## Sr₂IrNi (R3m), Pd_Ir center, sublattice concentration 1/7
r2SCAN results
remark: doubtful: two programs disagree under PBEsol
c-axis lattice parameter: 24.32 Å

## In6P3AsSb2 (Pm), neutral P vacancy (site 3 of 3), 24-atom cell, from the pure elements
r2SCAN results
defect formation enthalpy ΔHf: 2.4 eV